| formula | system | theory | remark | P 2p3/2 XPS peak shift in binding energy, referenced to P with 3 bonded H neighbours in PH₃ vapour [eV] |
|---|---|---|---|---|
| F-terminated amorphous HfO₂ (6.7 F nm⁻²) | P atom (bonded to 3 H, and to Hf of the surface) of intact adsorbed PH3, surface coverage 0.84 nm⁻² | HSE06 ΔSCF on r2SCAN+rVV10 geometries | not checked against measurements; one small patch, and a learned potential made the glass; the surface is metastable, as it has a lower form; a bond of the surface opens | 0.30 |